Computed values

## orthorhombic Ag₃Sn (Pmm2, No. 25)
LDA results
remark: doubtful
mean Fermi velocity ⟨vF⟩: 9.589 10⁵ m/s

## orthorhombic TaPd₂ (Immm, No. 71), under biaxial strain of +3.6% in the (001) plane, other dimensions fixed
HSE06 results
mean Fermi velocity ⟨vF⟩: 5.656 10⁵ m/s
energy relative to the unstrained structure: 57.38 meV/atom
mean biaxial stress (tension positive): 15.03 GPa

## rhombohedral BaRhZn₂ (R3̄m, No. 166)
HSE03+SOC results
remark: doubtful
mean Fermi velocity ⟨vF⟩: 4.823 10⁵ m/s

## InSb (P4/nmm)
HSE06+D3(BJ) results
remark: doubtful
mean Fermi velocity ⟨vF⟩: 7.217 10⁵ m/s

## TiRuNiAl (F-43m)
PBEsol results
mean Fermi velocity ⟨vF⟩: 3.280 10⁵ m/s

## tetragonal Ca₂PdIn (P4/mmm, No. 123)
LAK results
remark: doubtful
mean Fermi velocity ⟨vF⟩: 7.675 10⁵ m/s

## CsAs (Cmcm)
PBEsol results
remark: doubtful: the k-mesh, or the interpolation on it, may be too coarse
mean Fermi velocity ⟨vF⟩: 3.854 10⁵ m/s

## hexagonal Ag₂SbTe (P6̄m2, No. 187)
LDA (VWN) results
remark: doubtful
mean Fermi velocity ⟨vF⟩: 7.663 10⁵ m/s

## NiAs-type ScTe, +3% strain along [112̄0], no Poisson relaxation
PBEsol results
remark: doubtful
mean Fermi velocity ⟨vF⟩: 2.952 10⁵ m/s

## tetragonal ZrRuZn₂ (P4/mmm, No. 123), using the ZrRuAu₂ cell parameters
r2SCAN results
remark: doubtful
mean Fermi velocity ⟨vF⟩: 4.442 10⁵ m/s

## cubic SnAgGe (F4̄3m, No. 216), using the SnPtGe cell parameters
r2SCAN+rVV10 results
remark: doubtful
mean Fermi velocity ⟨vF⟩: 9.806 10⁵ m/s

## CuAu-type InMg
AM05 results
remark: doubtful
mean Fermi velocity ⟨vF⟩: 13.05 10⁵ m/s